Calculated properties

Crystal; Case; Method; Remark; Initial-state Bader charge of Zn (no core hole) [e]; Bader atomic charge q(Zn) in the core-hole final state, hole charge counted [e]
hydroxylated ZnO(10-10) surface of wurtzite with 3.0 terminal OH, 3.0 bridging OH and 3.0 H2O molecules per nm²; "surface Zn atom (bonded to 4 O, and to 2 O of the adsorbate; 1.2 Å below the adsorbate-free surface's top heavy atom) beside reacted acetylacetone (enol) (split into C5H7O2 (on Zn) and H (on O)), adsorbate coverage of 0.75 per nm²"; r2SCAN on r2SCAN+rVV10 geometries; other products may be lower; 1.39; 1.99